Compound  Case  Theory  Remark  Result
beta-Si₃N₄ (0001) surface bearing 6.0 NH₂ and 6.0 NH per nm²  etch step (*N)2(*NH)Si(NH2) + HF(g) + HF(g) → (*N)(*NH)SiF(NH2) + *NH + HF(g) (HF breaking the Si-N back bond (to *N), with a second HF as the proton's relay), 1.50 nm² slab cell  transition-state theory on ωB97M-V//r²SCAN+rVV10  r2SCAN+rVV10 missed its lab check on barriers; a higher saddle may lie on the way; the products lie above the transition state; the saddle covers only a later part of the step; this method's largest rise lies between other states  log10 k (k in s⁻¹) at 25 °C, starting from the adsorbed state -17.8; log10 k (k in s⁻¹) at 250 °C, starting from the adsorbed state -4.8; log10 k (k in s⁻¹) at 600 °C, starting from the adsorbed state 2.2
amorphous Ta2O5 with 4.7 OH per nm²  reaction O-H* + O-HfCl3* → (O)2HfCl2* + HCl (later ligand exchange; following O-H* + HfCl4 → O-HfCl3* + HCl; the grafted Hf is bonded to two O and one OH of the surface), 1.27 nm² cell  transition-state theory on r²SCAN+rVV10  this method missed its lab check on barriers; may be largely strain; one patch of a glass that a learned potential made; the products lie above the transition state  decadic logarithm of the kinetic constant for passing over the barrier, k in s⁻¹, at 100 °C 1.3; decadic logarithm of the kinetic constant for passing over the barrier, k in s⁻¹, at 200 °C 3.8; decadic logarithm of the kinetic constant for passing over the barrier, k in s⁻¹, at 300 °C 5.4; decadic logarithm of the kinetic constant for passing over the barrier, k in s⁻¹, at 400 °C 6.6
(2×1) phase of Cl-capped Si(001)  reaction P(SiH3)3(g) + Cl* → P(SiH3)2* + SiH3Cl(g) (exchange with a surface group; the two bonds swap partners) at a surface Si atom, A_cell = 2.36 nm²  transition-state theory on HSE06-D3(BJ)//r²SCAN+rVV10 with a CCSD(T) cluster correction  not checked against measurements  log10 k for the surface reaction of the adsorbed reactant (k in s⁻¹, 800 °C) 2.9; log10 k for the surface reaction of the adsorbed reactant (k in s⁻¹, 1000 °C) 3.9
fluorinated C-type Y₂O₃(111), 9.3 F per nm²  etch step *YF3 + *O + HF(g) + H2O(g) → *YF3-F + *O-H + H2O(g) (HF splitting its H-F bond over YF3 and O, with H2O as the proton's relay), A_cell = 1.94 nm²  transition-state theory on rev-vdW-DF2//r²SCAN+rVV10  not checked against measurements; the products lie above the transition state; the surface has many forms, and lower ones may exist  log₁₀ of the surface reaction rate constant k (s⁻¹) from the adsorbed state at 25 °C -2.0; log₁₀ of the surface reaction rate constant k (s⁻¹) from the adsorbed state at 250 °C 4.1; log₁₀ of the surface reaction rate constant k (s⁻¹) from the adsorbed state at 600 °C 7.4
hydroxylated rutile SnO2(110), with 4.7 terminal OH and 4.7 bridging OH per nm²  reaction O-H* + TiCl4 → O-TiCl3* + HCl (first ligand exchange), 1.29 nm² cell  transition-state theory on HSE06-D3(BJ)//r²SCAN+rVV10  r2SCAN+rVV10 missed its lab check on barriers; sensitive to the slab's thickness; the saddle may be that of another motion  log10 k_int (k_int in s⁻¹, from an intermediate) at 100 °C 1.7; log10 k_int (k_int in s⁻¹, from an intermediate) at 200 °C 4.4; log10 k_int (k_int in s⁻¹, from an intermediate) at 300 °C 6.2; log10 k_int (k_int in s⁻¹, from an intermediate) at 400 °C 7.5
α-cristobalite SiO2(101) with 4.9 single silanols per nm²  reaction O-GeCl3* + H2O → O-GeCl2(OH)* + HCl (co-reactant's ligand exchange; following O-H* + GeCl4 → O-GeCl3* + HCl; the grafted Ge is bonded to one O of the surface), 1.63 nm² cell  transition-state theory on rev-vdW-DF2//r²SCAN+rVV10  r2SCAN+rVV10 missed its lab check on barriers  log10 k for the surface reaction of the adsorbed reactant (k in s⁻¹, 300 °C) 4.9; log10 k for the surface reaction of the adsorbed reactant (k in s⁻¹, 400 °C) 5.7
hydrogen-covered (111) surface of silicon  reaction Cl(g) + H* → HCl(g) (abstraction by a radical) at a surface Si atom, A_cell = 1.15 nm²  transition-state theory on HSE06-D3(BJ)//r²SCAN+rVV10  r2SCAN+rVV10 missed its lab check on barriers; a lower path may exist; a state is metallic, and so sensitive to the k-mesh; its electronic state is in doubt; other bonds change too; the surface has already gained unpaired spins  log10 k for the surface reaction of the adsorbed reactant (k in s⁻¹, 400 °C) 7.2; log10 k for the surface reaction of the adsorbed reactant (k in s⁻¹, 600 °C) 8.7; log10 k for the surface reaction of the adsorbed reactant (k in s⁻¹, 800 °C) 9.7; log10 k for the surface reaction of the adsorbed reactant (k in s⁻¹, 1000 °C) 10.3
clean Si(001)-2×1  reaction Bi (second layer) + Si (top layer) → Bi (top layer) + Si (second layer) (direct exchange between the top two layers; the two bonded atoms swap places directly, with no adatom or vacancy to help), 2.36 nm² cell  transition-state theory on rev-vdW-DF2//r²SCAN+rVV10  not checked against measurements  log10 k_int (k_int in s⁻¹, from an intermediate) at 400 °C 9.0; log10 k_int (k_int in s⁻¹, from an intermediate) at 600 °C 10.0; log10 k_int (k_int in s⁻¹, from an intermediate) at 800 °C 10.6; log10 k_int (k_int in s⁻¹, from an intermediate) at 1000 °C 11.0
hydroxylated α-Al₂O₃(0001) (15.3 bridging OH nm⁻²)  reaction O-H* + O-Ga(OH)2* → (O)2Ga(OH)* + H2O (condensation; following O-H* + GaMe3 → O-GaMe2* + CH4 and then O-GaMe2* + H2O → O-GaMe(OH)* + CH4 and then O-GaMe(OH)* + H2O → O-Ga(OH)2* + CH4; the grafted Ga is bonded to one O and one OH of the surface), A_cell = 1.37 nm²  transition-state theory on HSE06-D3(BJ)//r²SCAN+rVV10  not checked against measurements; the products lie above the transition state  barrier-crossing rate constant at 100 °C expressed as log10(k/s⁻¹) 2.2; barrier-crossing rate constant at 200 °C expressed as log10(k/s⁻¹) 4.4; barrier-crossing rate constant at 300 °C expressed as log10(k/s⁻¹) 5.8; barrier-crossing rate constant at 400 °C expressed as log10(k/s⁻¹) 6.8
hydroxylated β-Ga₂O₃(010) bearing 5.8 terminal and 5.8 bridging OH groups per nm²  reaction O-H* + ZnEt2 → O-ZnEt* + C2H6 (first ligand exchange), A_cell = 1.37 nm²  transition-state theory on r²SCAN+rVV10  this method missed its lab check on barriers  log10 k for the surface reaction of the adsorbed reactant (k in s⁻¹, 100 °C) 9.5; log10 k for the surface reaction of the adsorbed reactant (k in s⁻¹, 200 °C) 10.2; log10 k for the surface reaction of the adsorbed reactant (k in s⁻¹, 300 °C) 10.7; log10 k for the surface reaction of the adsorbed reactant (k in s⁻¹, 400 °C) 11.0
hydroxylated bixbyite In₂O₃(111) (3.4 bridging OH nm⁻²)  reaction (O)2InMe* + H2O → (O)2In(OH)* + CH4 (co-reactant's ligand exchange; following O-H* + InMe3 → O-InMe2* + CH4 and then O-H* + O-InMe2* → (O)2InMe* + CH4; the grafted In is bonded to three O of the surface), in-plane supercell area 1.78 nm²  transition-state theory on r²SCAN+rVV10  this method missed its lab check on barriers; the barrier may be largely the molecule's release from another site  log10 k (s⁻¹) for barrier crossing from the adsorbed state, 400 °C 0.5
otherwise H-terminated Ge(001)-(2×1)  reaction C3H7* → H* + C3H6(g) (β-hydride elimination; the group's β H atom goes to the Ge atom that bore the alkyl) at the two atoms of one dimer (Ge-C3H7 and Ge-H), in-plane supercell area 2.56 nm²  transition-state theory on HSE06-D3(BJ)//r²SCAN+rVV10 with a CCSD(T) cluster correction  not checked against measurements  decadic logarithm of the kinetic constant for passing over the barrier, k in s⁻¹, at 300 °C -17.0; decadic logarithm of the kinetic constant for passing over the barrier, k in s⁻¹, at 400 °C -12.4; decadic logarithm of the kinetic constant for passing over the barrier, k in s⁻¹, at 500 °C -9.0